Formula & Space group & Case & experimental value & Method & Remark & Computed band gap [eV] \\
\hline
Zn2GeTe4 & I-42m & -1.5% uniaxial strain along [100] & - & r2SCAN+D3(BJ)-ATM & - & 0.92 \\
MgGeP$_2$O$_8$ & #12 & +2% strain along [001], no Poisson relaxation & - & HSE & - & 5.50 \\
Mg$_3$Zn$_3$S$_2$Te$_2$Se$_2$ & #8 & - & - & DD-RSH-CAM & - & 2.53 \\
Ba$_2$Rh & #225 & - & - & optB88-vdW & - & 0.00 \\
ScBiO$_3$ & #9 & +1.5% biaxial strain parallel to (001) & - & r²SCAN & - & 3.26 \\
Mg$_3$RhGa$_2$ & #71 & uniaxial strain ε = +2% along [100] & - & HSE & doubtful: it relaxed to a cell whose proportions differ from the given one's by over 8% & 0.00 \\
Sc2ZnSnO6 & R3 & +2% uniaxial strain along [0001], other dimensions held & - & HSE & - & 4.74 \\
Li$_6$YLuP$_4$ & #12 & with the lattice vectors of Li$_6$YLuAs$_4$ & - & HSE & - & 0.98 \\
In$_2$GaAlP$_4$ & #115 & - & Al0.25Ga0.25In0.5P (alloy, F-43m): band gap 2.25 eV (disordered alloy, at direct-indirect crossover composition) & LDA & - & 1.31 \\
ordered Cd$_{0.4}$Zn$_{0.6}$Te & #119 & - & Cd0.4Zn0.6Te (alloy, zinc blende, F-43m): optical gap 1.7 eV (film, direct; thermally evaporated, annealed at 400 C in Ar, UV-VIS-NIR spectroscopy) & GGA-PBEsol & - & 0.90 \\
Sc$_3$AlSi$_2$ & #71 & +3.38% [100]/[010] shear strain & - & HSE & - & 0.00 \\
ordered Sn$_{0.5}$Ge$_{0.5}$O$_2$ & #65 & +3% biaxial strain in (001), no Poisson relaxation & - & evGW@r2SCAN & - & 2.93 \\
CsAgAu$_2$Se$_2$ & #12 & - & - & LDA & - & 1.05 \\
Ba$_4$Sr$_2$Se$_3$Te$_3$ & #2 & - & - & HSE & - & 2.45 \\
rhombohedral BiAlO3 & R3c & - & - & MVS & - & 3.50 \\
Na$_2$YAgI$_5$Br & #1 & - & - & GGA-PBEsol & - & 2.93 \\